r2SCAN (VASP) gives B on Si's site at the intrinsic stacking fault on (111) in SiC (F-43m) (charge -1, relative to its site in the bulk on the polar fault's lower-energy side) (remark: not checked against measurements; uncertain by about 0.01 eV from the potential step across the fault) a segregation energy in a hexagonally stacked layer 0.3 Å from the fault centre towards the cation face of 0.135 eV, a site energy at 2.2 Å from the fault center toward the anion face (hexagonal stacking) of 0.018 eV, a site energy at 2.8 Å from the fault center toward the cation face (cubic stacking) of 0.236 eV, a relative energy of the site in a cubic-stacked layer 4.7 Å from the fault centre towards the anion-terminated face of -0.005 eV and a relative energy of the site in a cubic-stacked layer 12.3 Å from the fault centre towards the anion-terminated face of 0.000 eV.